Computed values

Experimentally, CaSn(BO3)2 (R-3) has a density of 4.2 g/cm³ (nordenskiöldine). With r²SCAN, we obtain for dolomite-type CaSn(BO3)2 a ρ of 4.17 g/cm^3, a formation energy ΔEcp relative to the most competing phases of -16 meV/atom and a cohesive energy Ec of 6.11 eV/atom. Calculations on Ca2YNi2 (space group R-3) with r²SCAN yield a ρ of 3.93 g/cm^3, a formation energy ΔEcp relative to the most competing phases of 91 meV/atom, a cohesive energy Ec of 3.65 eV/atom and an electronic density of states at the Fermi level N(EF) of 0.61 per eV per atom. Calculations on Ba2Ir3Ag (space group R-3m) with r²SCAN yield a ρ of 12.47 g/cm^3, a cohesive energy Ec of 4.84 eV/atom and an electronic density of states at the Fermi level N(EF) of 0.39 per eV per atom. Calculations on K2PtGe (space group P-3m1) with r²SCAN yield a ρ of 4.38 g/cm^3, a formation energy ΔEcp relative to the most competing phases of 16 meV/atom, a cohesive energy Ec of 3.17 eV/atom and an electronic density of states at the Fermi level N(EF) of 0.31 per eV per atom. Calculations on Mn4CuSn2Sb2 (space group Pmm2) with r²SCAN yield a ρ of 7.14 g/cm^3, a formation energy ΔEcp relative to the most competing phases of 52 meV/atom, a cohesive energy Ec of 3.25 eV/atom and an electronic density of states at the Fermi level N(EF) of 0.36 per eV per atom. With r2SCAN+rVV10, we obtain for BaAuBi (space group P4/nmm) a ρ of 9.23 g/cm^3, a cohesive energy Ec of 3.62 eV/atom and an electronic density of states at the Fermi level N(EF) of 0.23 per eV per atom. Calculations on TbRhTl (space group P-62m) with r²SCAN yield a ρ of 11.97 g/cm^3, a formation energy ΔEcp relative to the most competing phases of -20 meV/atom and an electronic density of states at the Fermi level N(EF) of 0.57 per eV per atom. Calculations on Ba3LaBi2 (space group Cmcm) with PBE yield a ρ of 6.24 g/cm^3, a cohesive energy Ec of 3.26 eV/atom and an electronic density of states at the Fermi level N(EF) of 0.83 per eV per atom.